First-principles data

1. ThB12 (thorium dodecaboride) (space group Fm-3m), (100) slab: r²SCAN+rVV10 surface energy per unit area 3.1 J/m²